compound & system & method & remark & result \\
\hline
a-InZnO (In:Zn = 1:2) & O atom (neighbours Zn at 1.89 Å (which has 4 O), Zn at 1.93 Å (3 O), Zn at 2.00 Å (4 O), Zn at 2.24 Å (4 O); 2.97 Å from the defect) at an O vacancy holding one H (charge +1; as H on metal; the missing O was bonded to 4 Zn; nearest metals Zn at 1.9 Å, Zn at 1.9 Å, Zn at 2.4 Å, Zn at 3.1 Å and Zn at 3.2 Å) & HSE06 ΔSCF on r²SCAN geometries & not checked against measurements; a learned potential made the glass; without the cell's charged background, about 0.2 eV higher per unit of positive charge & core-level O 1s binding-energy shift (relative to its element's mean in the defect-free film) 0.02 eV \\
a-InGaZnO (In:Ga:Zn = 2:1:2) & Zn atom (bonded to 4 O; 3.04 Å from the defect) at interstitial H (charge -1; as H on metal; nearest metals Zn at 1.6 Å, Ga at 2.9 Å, In at 3.0 Å, Zn at 3.0 Å and In at 3.5 Å) & r2SCAN meta-GGA & not checked against measurements; a learned potential made the glass; usually not the lowest form at this charge; without the cell's charged background, about 0.2 eV higher per unit of positive charge; with the core hole its sign may differ & initial-state Zn 1s binding-energy shift (relative to its element's mean in the defect-free film) 0.08 eV; initial-state Zn 1s binding-energy shift (relative to the same atom without the defect) 0.01 eV \\
hydroxylated monoclinic HfO2(-111), with 2.3 terminal OH and 2.3 bridging OH per nm² & S atom (in COS; bonded to C, and to Hf of the surface) of reacted COS (turned into CHO2S (with OH from the slab, on Hf)), coverage 0.76 per nm² & PBEsol ΔSCF on r²SCAN+rVV10 geometries & its lab check passed, but had no case like this; other products may be lower & core-level S 2p3/2 binding energy (from the vacuum level of the adsorbate-free surface, calibrated to one measured line) 167.43 eV \\
missing O atom with F added, near the boundary of amorphous La$_2$O$_3$ on amorphous SiO$_2$ & depth in a-La$_2$O$_3$ = 2.4 Å, relative to interface 1 & HISS & one site in one model; shallow levels aren't counted; includes a wider rearrangement of the stack & stable charge with the Fermi level at the VBM of amorphous La2O3 1 e; stable charge with the Fermi level at the CBM of amorphous La2O3 -1 e \\
amorphous InGaZnO$_4$ surface at a coverage of 6.9 OH per nm² & surface O atom (bonded to Zn and Ga, and to Hf of the adsorbate; 0.5 Å below the adsorbate-free surface's top heavy atom) beside reacted Hf(NEtMe)4 (turned into C12H33HfN4 (with H from the slab, on Ga and O)), coverage = 0.43/nm2 & r²SCAN on r²SCAN+rVV10 geometries & one small patch, and a learned potential made the glass; the surface is metastable, as it has a lower form; other products may be lower & Bader charge of O (ground state) -1.30 e; Bader charge of O (with the core hole, counting its charge) -0.80 e \\
normal Al-O bond in the near-interface region of the Al$_2$O$_3$/4H-SiC(0001) stack & 1.3 Å into the amorphous Al2O3 from interface 1, the Si face, (0001), of 4H-SiC against Al2O3, total charge 0, reaction: Al-O + H2 → Al-H + H-O & r²SCAN + transition-state theory with a kT/h prefactor & one path at one site in one model; the bonds that change differ from those named; not checked against measurements & log10 of the zero-point-corrected forward rate per second (at 125 °C) -1.4; log10 of the zero-point-corrected forward rate per second (at 400 °C) 4.7; log10 of the zero-point-corrected reverse rate per second (at 125 °C) 10.5; log10 of the zero-point-corrected reverse rate per second (at 400 °C) 11.7 \\
missing O atom with F added, near the boundary of amorphous Al$_2$O$_3$ on amorphous SiO$_2$ & depth in a-Al$_2$O$_3$ = 1.2 Å, relative to interface 2 & r2SCAN meta-GGA & one site in one model; a lower structure may be missing; not checked against measurements & passivation reaction energy (negative if exothermic) exchanging atoms with F2 molecules (Fermi level at mid-gap of amorphous Al2O3) -4.89 eV; passivation reaction energy (negative if exothermic) from HF, releasing 1/2 H2 (Fermi level at mid-gap of amorphous Al2O3) -2.07 eV \\
4H-carborundum & Cl-F pair (Cl$_{C}$–F$_{i}$), C(h) site, total magnetization 1 μ_B (q = +1) and 0 μ_B (q = 0) & HISS & other motions may carry the capture; such barriers missed their lab check, and real ones can be far lower & Marcus capture barrier (electron capture at charge +1) 0.05 eV \\
W(110) (clean surface) & Cl atom (in Cl4W; bonded to W, and to W of the surface; one of 3 alike) of reacted WCl6 (split into Cl4W (on W) and 2 × Cl (on W)), coverage = 0.88/nm2 & r²SCAN+rVV10 & other products may be lower & bond length Cl-W 2.40 Å; bond length Cl-W (to the surface) 2.57 Å; height above the adsorbate-free surface's top heavy atom 2.6 Å \\
Pd_i in amorphous Cu$_{50}$Zr$_{50}$ & atom relaxed after insertion at the largest voids, unweighted mean over sites & PBEsol on r²SCAN geometries & not checked against measurements; a learned potential made the glass & solution energy (against bulk Pd) -0.73 eV \\
uncovered (100) face of Si$_{0.5}$Ge$_{0.5}$, reconstructed into asymmetric dimers with primitive (2×2) periodicity & Cl atom (bonded to Ta; Cl-Ta 2.31 Å; one of 3 alike) of intact adsorbed TaCl5, coverage = 0.82/nm2 & HSE06 ΔSCF on r²SCAN+rVV10 geometries & not checked against measurements; one random arrangement of the alloy; partly dissociated, with a bond stretched by over 18%; less sure, as electrons probably drifted into a level that the hole pulls down & core-level Cl 2p3/2 binding-energy shift (relative to Cl bonded to Ta in gaseous TaCl5, a mean over 5 such atoms) -1.91 eV \\
thermal ALD of CuAl on Al/Cu-terminated η2-CuAl(001) (axes b < c < a) from Cu(hfac)(cod), then AlCl3, then H2 & doses: 10 Pa for 2 s then 100 Pa for 10 s then 100 Pa for 10 s, with 5 s purges, cod: 1,5-cyclooctadiene, hfac: hexafluoroacetylacetonate & a mean-field microkinetic model on RPBE//rev-vdW-DF2 (worse than guessing on published processes) & this model missed its lab check; the precursor already loosens a ligand as it lands; the model has no sink for the precursor's carbon, so any that stays limits growth; saturation is unsure, as dense layers rebuild the surface; no growth of CuAl, with solid C favoured; that may be false, as this functional puts deposition too far uphill; not yet steady & net Al growth per cycle (300 °C) 0.00 atoms/nm²; net Cu growth per cycle (300 °C) 0.00 atoms/nm²; net Al growth per cycle (400 °C) -0.052 atoms/nm²; net Cu growth per cycle (400 °C) -0.052 atoms/nm² \\
zinc blende GaN co-doped with 8.33% Be and 8.33% Ti on the cation sites & cell and ions relaxed to zero stress, single Ga$_{40}$Be$_4$Ti$_4$N$_{48}$ SQS cell & DFT (PBEsol) & not checked against measurements & lattice constant a 4.464 Å \\
aluminium antimonide (AlSb) & H at an interstitial site, in the q = +1 charge state & DFT (PBEsol) & rough, as an atom is too loosely held to be harmonic & on-site force constant of H (softest direction) 0.2 eV/Å²; on-site force constant of H (intermediate direction) 0.3 eV/Å²; on-site force constant of H (stiffest direction) 11.5 eV/Å² \\
cubic diamond (carbon) & interstitial vanadium diffusion, path: the lowest for long-range travel, charge +1 & r2SCAN meta-GGA & - & migration barrier 3.05 eV \\
Si$_2$Cl$_6$* → 2 SiCl$_3$* on mixed Ni/Si-terminated NiSi(111) with 1.7 CH$_2$CHCH$_2$/nm² preadsorbed & lateral cell area: 1.16 nm² & r²SCAN+rVV10//rev-vdW-DF2 & the same calculation in rev-vdW-DF2 missed its lab check on clean surfaces' barriers; the layer rearranges into a higher form than its reference, and a lower one may exist; DFT didn't follow the whole path & activation barrier from the adsorbed reactant 1.37 eV; energy of the transition state relative to the gas-phase reactant 0.70 eV \\